Computed values

* V<sub>2</sub>Si<sub>2</sub>O<sub>7</sub> (P-1): r2SCAN+rVV10 E<sub>f</sub> -2.84 eV/atom
* Li<sub>2</sub>Ca<sub>3</sub>Zn<sub>2</sub>P<sub>4</sub> (P-3m1): r2SCAN+rVV10 net magnetic moment μ 0.00 Bohr magnetons per atom
* Nb<sub>3</sub>Pd (Pm-3n): r²SCAN bulk modulus 195 GPa
* LiBe<sub>2</sub>GaTe<sub>4</sub> (I-42m): r²SCAN ε<sub>∞</sub> (r2SCAN) 7.08